Computed values

Calculations on intermetallic BaSrAg2Ga2 (space group P-3m1) with GGA-PBEsol yield a cell volume per atom of 26 Å³ per atom. With r²SCAN, we obtain for intermetallic TiIrNiZn (space group I-4m2) a cell volume per atom of 13 Å³ per atom. With r²SCAN, we obtain for La2LuAlO6 (space group P21/c) a lowest zone-centre optic mode frequency (negative when imaginary) of 86.38 1/cm, an average high-frequency dielectric constant of 4.404 and a static refractive index n(0) averaged over directions of 2.099. With GGA-PBEsol, we obtain for CoSnO3 (cobalt metastannate) (space group R-3) a lowest zone-centre optic mode frequency (negative when imaginary) of 130.1 1/cm.